Calculated properties

orthorhombic MgZr$_{3}$NiIr$_{2}$Al$_{2}$ in Amm2, no. 38 by r2SCAN meta-GGA -> average Bader charge of Mg 1.51 e, average Bader charge of Zr 1.58 e, average Bader charge of Ni -2.97 e, average Bader charge of Ir -2.93 e, average Bader charge of Al 1.29 e